Simulation summary

With r²SCAN+rVV10, we obtain for the band of the O-H stretch of hydrogen-bonded OH bonded to Si (the higher in wavenumber of 2 such; one mode per cell) at the reacting site after the step (O)2Hf(NEtMe)2* + H2O → (O)2Hf(NEtMe)(OH)* + HNEtMe (earlier: Hf(NEtMe)4 binds at O-H and loses NEtMe as HNEtMe, then the grafted group loses NEtMe as HNEtMe to another O-H) on amorphous SiO2 surface with 4.1 OH groups per nm² (1.5 nm² cell) (remark: such values missed their lab check in r2SCAN+rVV10; one small patch, and a learned potential made the glass; the product may have lower forms; rough for a hydrogen-bonded group) a Morse-estimated fundamental ν01 of 3259 cm-1.

With r²SCAN+rVV10, we obtain for the band of the N-H stretch of hydrogen-bonded NH2 bonded to Hf and Si (the lower in wavenumber of 2 such; one mode per cell) at the reacting site after the step N-HfCl(NH2)2* + NH3 → N-Hf(NH2)3* + HCl (earlier: HfCl4 binds at N-H and loses Cl as HCl, then NH3 replaces the grafted group's Cl with NH2, releasing HCl (twice)) on β-Si3N4(0001) with 6.0 NH2 and 6.0 NH per nm² (1.5 nm² cell) (remark: such values missed their lab check in r2SCAN+rVV10; the product may have lower forms; rough for a hydrogen-bonded group) a Morse-estimated fundamental ν01 of 3080 cm-1.